[rev-vdW-DF2] an adlayer of BH on Rh(100), 1.16 nm² cell: mean reaction energy per adsorbate for forming the adlayer from BH₃(g) and H₂(g), at 0.9 nm⁻² = -2.48 eV, mean reaction energy per adsorbate for forming the adlayer from BH₃(g) and H₂(g), at 2.6 nm⁻² = -2.44 eV, mean reaction energy per adsorbate for forming the adlayer from BH₃(g) and H₂(g), at 5.2 nm⁻² = -2.39 eV, mean reaction energy per adsorbate for forming the adlayer from BH₃(g) and H₂(g), at 7.7 nm⁻² = -2.32 eV, mean reaction energy per adsorbate for forming the adlayer from BH₃(g) and H₂(g), at 10.3 nm⁻² = -2.23 eV, mean reaction energy per adsorbate for forming the adlayer from BH₃(g) and H₂(g), at 13.8 nm⁻² = -2.13 eV